PBEsol predicts that migration of the La_Ga–V_Ga pair in α-gallium nitride (path: the lowest for long-range travel within one plane, charge -3) (remark: a rival form or path lies close; not checked against measurements) has a migration volume ΔV_m = ∂E_m/∂P of 2.3 Å³, a strain derivative of the migration barrier for biaxial strain in the (001) plane (tensile positive) of -88 meV/%, a minimum strain derivative of the migration barrier over orientations, uniaxial stress along [100] (tensile strain positive) of -73 meV/% and a max. dE_m/dε over orientations (uniaxial stress ∥ [100], tensile ε > 0) of -7 meV/%. HSE06 predicts that interstitial sodium (Na_i) diffusion in cubic yttrium oxide (Ia-3, cubic) (path: the lowest for long-range travel, charge +1) (remark: a rival form or path lies close; not checked against measurements) has a migration volume ΔV_m = ∂E_m/∂P of 3.8 Å³, a dE_m/dε for in-plane biaxial strain, (001) plane (ε > 0 in tension, min. over orientations) of -51 meV/%, a dE_m/dε for in-plane biaxial strain, (001) plane (ε > 0 in tension, max. over orientations) of -15 meV/%, a minimum strain derivative of the migration barrier over orientations, uniaxial stress along [110] (tensile strain positive) of -61 meV/% and a max. dE_m/dε over orientations (uniaxial stress ∥ [110], tensile ε > 0) of 38 meV/%. r²SCAN predicts that interstitial sodium (Na_i) diffusion in α-germanium (path: the lowest for long-range travel, charge +1) (remark: this method missed its lab check) has a migration volume ΔV_m = ∂E_m/∂P of 4.6 Å³, a strain derivative of the migration barrier for biaxial strain in the (001) plane (tensile positive) of -27 meV/%, a minimum strain derivative of the migration barrier over orientations, uniaxial stress along [110] (tensile strain positive) of -43 meV/% and a max. dE_m/dε over orientations (uniaxial stress ∥ [110], tensile ε > 0) of 17 meV/%. PBEsol predicts that migration of the N_Si–V_Si pair in c-silicon (path: the lowest for long-range travel, charge -1) (remark: the same calculation in r2SCAN missed its lab check) has a migration volume ΔV_m = ∂E_m/∂P of 3.8 Å³, a dE_m/dε for in-plane biaxial strain, (001) plane (ε > 0 in tension, min. over orientations) of -63 meV/%, a dE_m/dε for in-plane biaxial strain, (001) plane (ε > 0 in tension, max. over orientations) of 14 meV/%, a minimum strain derivative of the migration barrier over orientations, uniaxial stress along [110] (tensile strain positive) of -155 meV/% and a max. dE_m/dε over orientations (uniaxial stress ∥ [110], tensile ε > 0) of 168 meV/%. PBEsol predicts that migration of the Ni_Mg–V_Mg pair in rock-salt magnesium oxide (path: the lowest for long-range travel, charge -2) (remark: a rival form or path lies close; not checked against measurements) has a migration volume ΔV_m = ∂E_m/∂P of 5.6 Å³. PBEsol gives interstitial potassium (K_i) diffusion in monoclinic zirconia (path: the lowest for long-range travel along one line, charge +1) (remark: a rival form or path lies close; not checked against measurements) a migration volume ΔV_m = ∂E_m/∂P of 7.9 Å³, a strain derivative of the migration barrier for biaxial strain in the (001) plane (tensile positive) of -104 meV/% and a change in migration barrier per unit tensile strain, uniaxial stress along [100] of -62 meV/%. PBEsol predicts that interstitial sodium (Na_i) diffusion in bixbyite indium oxide (path: the lowest for long-range travel, charge +1) (remark: a rival form or path lies close; not checked against measurements) has a migration volume ΔV_m = ∂E_m/∂P of 5.5 Å³, a dE_m/dε for in-plane biaxial strain, (001) plane (ε > 0 in tension, min. over orientations) of -86 meV/%, a dE_m/dε for in-plane biaxial strain, (001) plane (ε > 0 in tension, max. over orientations) of -12 meV/%, a minimum strain derivative of the migration barrier over orientations, uniaxial stress along [110] (tensile strain positive) of -86 meV/% and a max. dE_m/dε over orientations (uniaxial stress ∥ [110], tensile ε > 0) of 42 meV/%. RPBE gives W migration by the vacancy mechanism in Nb (Im-3m) (path: the lowest for long-range travel, on Nb's site, paired with a vacancy of Nb) (remark: a rival form or path lies close; an unconfirmed saddle; the same calculation in PBEsol missed its lab check) a migration volume ΔV_m = ∂E_m/∂P of 0.1 Å³, a dE_m/dε for in-plane biaxial strain, (110) plane (ε > 0 in tension, min. over orientations) of -53 meV/%, a dE_m/dε for in-plane biaxial strain, (110) plane (ε > 0 in tension, max. over orientations) of 52 meV/% and a change in migration barrier per unit tensile strain, uniaxial stress along [100] of 0 meV/%. RPBE gives interstitial hydrogen (H_i) diffusion in fcc nickel (path: the lowest for long-range travel) (remark: this method missed its lab check) a migration volume ΔV_m = ∂E_m/∂P of 1.2 Å³, a dE_m/dε for in-plane biaxial strain, (111) plane (ε > 0 in tension, min. over orientations) of -49 meV/%, a dE_m/dε for in-plane biaxial strain, (111) plane (ε > 0 in tension, max. over orientations) of -9 meV/% and a change in migration barrier per unit tensile strain, uniaxial stress along [100] of -4 meV/%. RPBE predicts that vacancy-mediated vanadium diffusion on the iridium sublattice in fcc iridium (path: the lowest for long-range travel) (remark: a rival form or path lies close; the same calculation in PBEsol missed its lab check) has a migration volume ΔV_m = ∂E_m/∂P of 3.3 Å³, a dE_m/dε for in-plane biaxial strain, (111) plane (ε > 0 in tension, min. over orientations) of -165 meV/%, a dE_m/dε for in-plane biaxial strain, (111) plane (ε > 0 in tension, max. over orientations) of -80 meV/%, a minimum strain derivative of the migration barrier over orientations, uniaxial stress along [100] (tensile strain positive) of -142 meV/% and a max. dE_m/dε over orientations (uniaxial stress ∥ [100], tensile ε > 0) of 25 meV/%. PBEsol gives migration of the Al_Ti–V_Ti pair in C54 titanium disilicide (Fddd, orthorhombic) (path: the lowest for long-range travel within one plane) (remark: a rival form or path lies close; not checked against measurements) a migration volume ΔV_m = ∂E_m/∂P of 8.8 Å³, a strain derivative of the migration barrier for biaxial strain in the (001) plane (tensile positive) of -147 meV/% and a change in migration barrier per unit tensile strain, uniaxial stress along [100] of -32 meV/%. r²SCAN predicts that N migration by the vacancy mechanism in α-Al2O3 (R-3c) (path: the lowest for long-range travel, on O's site, paired with a vacancy of O, charge -1) (remark: a rival form or path lies close; a doubtful electronic state; not checked against measurements) has a migration volume ΔV_m = ∂E_m/∂P of 5.5 Å³, a strain derivative of the migration barrier for biaxial strain in the (001) plane (tensile positive) of -191 meV/%, a minimum strain derivative of the migration barrier over orientations, uniaxial stress along [100] (tensile strain positive) of -86 meV/% and a max. dE_m/dε over orientations (uniaxial stress ∥ [100], tensile ε > 0) of -56 meV/%. PBEsol gives migration of the Zn_Ni–V_Ni pair in MnP-type nickel monosilicide (Pnma, orthorhombic) (path: the lowest for long-range travel along one line) (remark: a rival form or path lies close; not checked against measurements) a migration volume ΔV_m = ∂E_m/∂P of 9.9 Å³, a strain derivative of the migration barrier for biaxial strain in the (001) plane (tensile positive) of 94 meV/% and a change in migration barrier per unit tensile strain, uniaxial stress along [100] of -65 meV/%. PBEsol gives interstitial boron (B_i) diffusion in silver (Fm-3m, cubic) (path: the lowest for long-range travel) (remark: this method missed its lab check) a migration volume ΔV_m = ∂E_m/∂P of 3.3 Å³, a dE_m/dε for in-plane biaxial strain, (111) plane (ε > 0 in tension, min. over orientations) of -124 meV/%, a dE_m/dε for in-plane biaxial strain, (111) plane (ε > 0 in tension, max. over orientations) of 69 meV/%, a minimum strain derivative of the migration barrier over orientations, uniaxial stress along [100] (tensile strain positive) of -32 meV/% and a max. dE_m/dε over orientations (uniaxial stress ∥ [100], tensile ε > 0) of 52 meV/%. r²SCAN gives interstitial potassium (K_i) diffusion in HZO (Pc, monoclinic) (an ordered alloy, path: the lowest for long-range travel along one line, charge +1) (remark: a rival form or path lies close; not checked against measurements) a migration volume ΔV_m = ∂E_m/∂P of 1.7 Å³, a strain derivative of the migration barrier for biaxial strain in the (001) plane (tensile positive) of 81 meV/% and a change in migration barrier per unit tensile strain, uniaxial stress along [100] of 53 meV/%. r²SCAN predicts that migration of the Pt_Mo–V_Mo pair in body-centered cubic molybdenum (path: the lowest for long-range travel) (remark: a rival form or path lies close; the same calculation in PBEsol missed its lab check) has a migration volume ΔV_m = ∂E_m/∂P of 0.5 Å³, a dE_m/dε for in-plane biaxial strain, (110) plane (ε > 0 in tension, min. over orientations) of -81 meV/%, a dE_m/dε for in-plane biaxial strain, (110) plane (ε > 0 in tension, max. over orientations) of 26 meV/%, a minimum strain derivative of the migration barrier over orientations, uniaxial stress along [100] (tensile strain positive) of -53 meV/% and a max. dE_m/dε over orientations (uniaxial stress ∥ [100], tensile ε > 0) of 20 meV/%. RPBE predicts that W migration by the vacancy mechanism in Cu (Fm-3m) (path: the lowest for long-range travel, on Cu's site, paired with a vacancy of Cu) (remark: a rival form or path lies close; the same calculation in PBEsol missed its lab check) has a migration volume ΔV_m = ∂E_m/∂P of -1.2 Å³, a dE_m/dε for in-plane biaxial strain, (111) plane (ε > 0 in tension, min. over orientations) of -10 meV/%, a dE_m/dε for in-plane biaxial strain, (111) plane (ε > 0 in tension, max. over orientations) of 35 meV/%, a minimum strain derivative of the migration barrier over orientations, uniaxial stress along [100] (tensile strain positive) of -75 meV/% and a max. dE_m/dε over orientations (uniaxial stress ∥ [100], tensile ε > 0) of 40 meV/%. RPBE gives Pd migration by the vacancy mechanism in hcp Ru (P63/mmc) (path: the lowest for long-range travel, on Ru's site, paired with a vacancy of Ru) (remark: a rival form or path lies close; the same calculation in PBEsol missed its lab check) a migration volume ΔV_m = ∂E_m/∂P of 2.7 Å³, a strain derivative of the migration barrier for biaxial strain in the (001) plane (tensile positive) of -76 meV/%, a minimum strain derivative of the migration barrier over orientations, uniaxial stress along [100] (tensile strain positive) of -52 meV/% and a max. dE_m/dε over orientations (uniaxial stress ∥ [100], tensile ε > 0) of 20 meV/%. PBEsol predicts that interstitial germanium (Ge_i) diffusion in cubic diamond (carbon) (path: the lowest for long-range travel, charge +2) (remark: a rival form or path lies close; the same calculation in r2SCAN missed its lab check) has a migration volume ΔV_m = ∂E_m/∂P of -0.5 Å³, a dE_m/dε for in-plane biaxial strain, (001) plane (ε > 0 in tension, min. over orientations) of -5 meV/%, a dE_m/dε for in-plane biaxial strain, (001) plane (ε > 0 in tension, max. over orientations) of 64 meV/%, a minimum strain derivative of the migration barrier over orientations, uniaxial stress along [110] (tensile strain positive) of -330 meV/% and a max. dE_m/dε over orientations (uniaxial stress ∥ [110], tensile ε > 0) of 347 meV/%. PBEsol predicts that migration of the W_Hf–V_Hf pair in ferroelectric orthorhombic hafnium oxide (path: the lowest for long-range travel along one line, charge -2) (remark: a rival form or path lies close; not checked against measurements) has a migration volume ΔV_m = ∂E_m/∂P of 0.3 Å³, a strain derivative of the migration barrier for biaxial strain in the (001) plane (tensile positive) of 132 meV/% and a change in migration barrier per unit tensile strain, uniaxial stress along [100] of -40 meV/%. PBEsol gives migration of the Ga_In–V_In pair in zinc-blende indium phosphide (F-43m, cubic) (path: the lowest for long-range travel, charge -3) (remark: the same calculation in r2SCAN missed its lab check) a migration volume ΔV_m = ∂E_m/∂P of 0.0 Å³, a dE_m/dε for in-plane biaxial strain, (001) plane (ε > 0 in tension, min. over orientations) of -48 meV/%, a dE_m/dε for in-plane biaxial strain, (001) plane (ε > 0 in tension, max. over orientations) of 95 meV/%, a minimum strain derivative of the migration barrier over orientations, uniaxial stress along [110] (tensile strain positive) of -25 meV/% and a max. dE_m/dε over orientations (uniaxial stress ∥ [110], tensile ε > 0) of 57 meV/%. PBEsol gives Bi migration by the vacancy mechanism in 4H-SiC (P63mc) (path: the lowest for long-range travel within one plane, on Si's site, paired with a vacancy of Si, charge +1) (remark: a rival form or path lies close; not checked against measurements) a migration volume ΔV_m = ∂E_m/∂P of 10.8 Å³. HSE06 predicts that Al migration by the interstitial mechanism in zinc-blende GaP (F-43m) (path: the lowest for long-range travel, charge +1) (remark: a rival form or path lies close; not checked against measurements) has a migration volume ΔV_m = ∂E_m/∂P of 2.1 Å³, a strain derivative of the migration barrier for biaxial strain in the (001) plane (tensile positive) of -13 meV/%, a minimum strain derivative of the migration barrier over orientations, uniaxial stress along [110] (tensile strain positive) of -44 meV/% and a max. dE_m/dε over orientations (uniaxial stress ∥ [110], tensile ε > 0) of 31 meV/%. r²SCAN predicts that interstitial fluorine (F_i) diffusion in tungsten (Im-3m, cubic) (path: the lowest for long-range travel) (remark: the same calculation in PBEsol missed its lab check) has a migration volume ΔV_m = ∂E_m/∂P of 0.1 Å³, a dE_m/dε for in-plane biaxial strain, (110) plane (ε > 0 in tension, min. over orientations) of -140 meV/%, a dE_m/dε for in-plane biaxial strain, (110) plane (ε > 0 in tension, max. over orientations) of 26 meV/%, a minimum strain derivative of the migration barrier over orientations, uniaxial stress along [100] (tensile strain positive) of -76 meV/% and a max. dE_m/dε over orientations (uniaxial stress ∥ [100], tensile ε > 0) of 36 meV/%. r²SCAN gives migration of the C_O–V_O pair in wurtzite beryllium oxide (path: the lowest for long-range travel within one plane, charge 0) (remark: a rival form or path lies close; not checked against measurements) a migration volume ΔV_m = ∂E_m/∂P of 4.1 Å³, a strain derivative of the migration barrier for biaxial strain in the (001) plane (tensile positive) of -112 meV/%, a minimum strain derivative of the migration barrier over orientations, uniaxial stress along [100] (tensile strain positive) of -66 meV/% and a max. dE_m/dε over orientations (uniaxial stress ∥ [100], tensile ε > 0) of -11 meV/%. PBEsol predicts that migration of the Ge_Ga–V_Ga pair in cubic gallium arsenide (path: the lowest for long-range travel, charge -2) (remark: the same calculation in r2SCAN missed its lab check) has a migration volume ΔV_m = ∂E_m/∂P of 1.7 Å³, a dE_m/dε for in-plane biaxial strain, (001) plane (ε > 0 in tension, min. over orientations) of -60 meV/%, a dE_m/dε for in-plane biaxial strain, (001) plane (ε > 0 in tension, max. over orientations) of 95 meV/%, a minimum strain derivative of the migration barrier over orientations, uniaxial stress along [110] (tensile strain positive) of -62 meV/% and a max. dE_m/dε over orientations (uniaxial stress ∥ [110], tensile ε > 0) of 102 meV/%. HSE06 predicts that migration of the Ti_Ge–V_Ge pair in rutile germanium dioxide (path: the lowest for long-range travel along one line, charge -4) (remark: a rival form or path lies close; not checked against measurements) has a migration volume ΔV_m = ∂E_m/∂P of 3.3 Å³, a strain derivative of the migration barrier for biaxial strain in the (001) plane (tensile positive) of -54 meV/%, a minimum strain derivative of the migration barrier over orientations, uniaxial stress along [100] (tensile strain positive) of -126 meV/% and a max. dE_m/dε over orientations (uniaxial stress ∥ [100], tensile ε > 0) of 97 meV/%. r²SCAN gives migration of the Mn_Al–V_Al pair in fcc aluminum (path: the lowest for long-range travel) (remark: a rival form or path lies close; the same calculation in PBEsol missed its lab check) a migration volume ΔV_m = ∂E_m/∂P of 5.5 Å³, a dE_m/dε for in-plane biaxial strain, (111) plane (ε > 0 in tension, min. over orientations) of -55 meV/%, a dE_m/dε for in-plane biaxial strain, (111) plane (ε > 0 in tension, max. over orientations) of -20 meV/%, a minimum strain derivative of the migration barrier over orientations, uniaxial stress along [100] (tensile strain positive) of -67 meV/% and a max. dE_m/dε over orientations (uniaxial stress ∥ [100], tensile ε > 0) of 17 meV/%. r²SCAN predicts that vacancy-mediated vanadium diffusion on the rhodium sublattice in fcc rhodium (path: the lowest for long-range travel) (remark: a rival form or path lies close; the same calculation in PBEsol missed its lab check) has a migration volume ΔV_m = ∂E_m/∂P of 2.8 Å³, a dE_m/dε for in-plane biaxial strain, (111) plane (ε > 0 in tension, min. over orientations) of -103 meV/%, a dE_m/dε for in-plane biaxial strain, (111) plane (ε > 0 in tension, max. over orientations) of -34 meV/%, a minimum strain derivative of the migration barrier over orientations, uniaxial stress along [100] (tensile strain positive) of -97 meV/% and a max. dE_m/dε over orientations (uniaxial stress ∥ [100], tensile ε > 0) of 20 meV/%. r²SCAN gives migration of the Mg_Zn–V_Zn pair in wurtzite zinc oxide (path: the lowest for long-range travel within one plane, charge -2) (remark: a rival form or path lies close; not checked against measurements) a migration volume ΔV_m = ∂E_m/∂P of -0.9 Å³, a strain derivative of the migration barrier for biaxial strain in the (001) plane (tensile positive) of -8 meV/%, a minimum strain derivative of the migration barrier over orientations, uniaxial stress along [100] (tensile strain positive) of -14 meV/% and a max. dE_m/dε over orientations (uniaxial stress ∥ [100], tensile ε > 0) of 4 meV/%. PBEsol predicts that Re migration by the vacancy mechanism in rock-salt TiN (Fm-3m) (path: the lowest for long-range travel, on Ti's site, paired with a vacancy of Ti) (remark: a rival form or path lies close; not checked against measurements) has a migration volume ΔV_m = ∂E_m/∂P of 6.9 Å³, a dE_m/dε for in-plane biaxial strain, (001) plane (ε > 0 in tension, min. over orientations) of -378 meV/%, a dE_m/dε for in-plane biaxial strain, (001) plane (ε > 0 in tension, max. over orientations) of -123 meV/%, a minimum strain derivative of the migration barrier over orientations, uniaxial stress along [100] (tensile strain positive) of -157 meV/% and a max. dE_m/dε over orientations (uniaxial stress ∥ [100], tensile ε > 0) of 55 meV/%. PBEsol gives migration of the Au_Ti–V_Ti pair in hcp titanium (path: the lowest for long-range travel within one plane) (remark: a rival form or path lies close; this method missed its lab check) a migration volume ΔV_m = ∂E_m/∂P of 0.9 Å³, a strain derivative of the migration barrier for biaxial strain in the (001) plane (tensile positive) of -49 meV/%, a minimum strain derivative of the migration barrier over orientations, uniaxial stress along [100] (tensile strain positive) of -55 meV/% and a max. dE_m/dε over orientations (uniaxial stress ∥ [100], tensile ε > 0) of 67 meV/%.